Calculated properties

DFT (PBEsol) predicts that a neutral vacant In site in Ba5InSi2 (barium indium silicide) (I4/mcm, #140) (32-atom cell, from the pure elements) has a defect formation energy of 1.13 eV.
DFT (PBEsol) gives the (010) surface of USi (uranium silicide) (Pnma, #62) (3.5 Å film) a mean distance to the nearest neighbour of 2.596 Å, a distance between the film's outermost nuclei of 2.362 Å and a shortest distance between two atoms of 2.362 Å.
DFT (PBEsol) predicts that wurtzite AlAs (P63mc) has an energy of formation of -0.43 eV per atom. When AlAs (F-43m) is measured, the formation enthalpy is -27.8 kcal/mol (298 K).
PBEsol+SOC gives the (10-10) surface of Co-Ag compound Co2Ag (P-3m1, #164) (6.8 Å film) (remark: doubtful: it includes the strain energy of another functional's geometry) a surface energy of 1.51 J/m².
PBEsol+DMFT predicts that Co3N (P6322) has a largest lasting moment of a d shell in the paramagnet of 0.502 μB and a largest instantaneous moment of a d shell of 1.555 μB.
HSE06 hybrid DFT predicts that the W-Ir-Rh-Al compound W2Ir3RhAl2 (I4mm, #107) has a volume of 13.9 Å³ per atom.
r2SCAN meta-GGA gives a neutral H interstitial defect in Ca2Ni4AlSi3 (calcium nickel aluminum silicide) (P-4m2, #115) (30-atom cell) a largest shift of a host atom of 0.165 Å.
r2SCAN meta-GGA predicts that Ca3TaNb3N8 (calcium tantalum niobium nitride) (R-3m, #166) has a density of states within about 0.4 eV of the Fermi level of 0.243 states/eV per atom.